We ran rev-vdW-DF2//r2SCAN+rVV10 on the removal of one surface atom as ZnCl2(g) on rearranged configuration of the OH-covered amorphous InGaZnO₄ surface after exchange of 6.9 OH groups per nm² for Cl (1.16 nm² cell) (remark: not checked against measurements; a rebuilt layer, which a real surface needn't reach; an upper bound; one patch of a glass that a learned potential made) and found that its removal energy at the easiest site found, with any ligands taken from the surface is 2.79 eV. When ScCl₃(ad) → ScCl₂(ad) + Cl(ad) on Al/Sc-terminated Al₃Sc(111) precovered with 16.4 × 10¹⁴ Al atoms/cm² (1.16 nm² cell) is calculated with r2SCAN+rVV10//rev-vdW-DF2 (remark: the same calculation in rev-vdW-DF2 missed its lab check on clean surfaces' barriers; the barrier may be too high, as the path starts above the reactants' lowest state; the surface itself rearranges; the layer rearranges into a lower form than its reference), the transition-state energy relative to the gas-phase reactant is -1.70 eV and the change in transition-state energy from the clean surface, with both energies relative to the gas is 0.69 eV.